Computed values

## monoclinic Sr4As2ClBr (P2/m, #10)
r2SCAN+rVV10+SOC results
volume: 31.6 Å³/atom

## rhombohedral MgCu2Se2 (R-3m, #166)
HSE12s results
calculated band gap: 1.58 eV